AlB in C2/m by DFT (r2SCAN) → enthalpy of formation -0.01 eV/atom
Ba3AlWN5 in P21/c by DFT (r2SCAN) → enthalpy of formation -1.21 eV/atom
Ni2HfZrS6 in C2/m, non-spin-polarized by r2SCAN+rVV10 → enthalpy of formation -1.08 eV/atom
CoSbO4 in P2/c by r2SCAN+U → enthalpy of formation -1.42 eV/atom